Computed values

DFT (r2SCAN) gives amorphous Ir<sub>45</sub>Ta<sub>55</sub> with one Ir atom replaced by Pt (mean over sites) (remark: this method missed its lab check; a learned potential made the glass; only 2 sites gave a value; sites were chosen for an easy hop of the host's atom) a ΔQ relative to Ir self-diffusion (ΔE<sub>m</sub> − E<sub>b</sub>, vacancy mechanism, E<sub>b</sub> > 0 for attraction) of -0.16 eV.
PBEsol on r2SCAN geometries gives amorphous Ir<sub>45</sub>Ta<sub>55</sub> with one Ir atom replaced by Bi (mean over sites) (remark: the same calculation in r2SCAN missed its lab check; a learned potential made the glass; only 1 site gave a value; sites were chosen for an easy hop of the host's atom) a ΔQ relative to Ir self-diffusion (ΔE<sub>m</sub> − E<sub>b</sub>, vacancy mechanism, E<sub>b</sub> > 0 for attraction) of -0.88 eV.